Calculated properties

Task: estimate the r2SCAN ΔSCF on r2SCAN+rVV10 geometries result for a Si atom (in Cl5Si2; bonded to 2 Cl and Si, and to O of the surface) of the adsorbed product of the step O-H* + Si2Cl6 → O-Si(SiCl3)Cl2* + HCl (SiCl3 = trichlorosilyl) on amorphous Al2O3 with 7.2 OH groups/nm² (coverage = 0.90/nm2) (remark: not checked against measurements; one small patch, and a learned potential made the glass; the surface is metastable, as it has a lower form; the product may have lower forms).
Answer: Si 2p3/2 binding energy minus that of Si bonded to 3 Cl and Si in gaseous Si2Cl6 -1.83 eV, initial-state Si 2p3/2 CLS vs. Si with 3 Cl and one Si as nearest neighbors in Si2Cl6 vapor -1.21 eV and core-hole screening contribution to the Si 2p3/2 binding energy shift with respect to Si bound to 3 Cl and another Si in gaseous Si2Cl6 -0.62 eV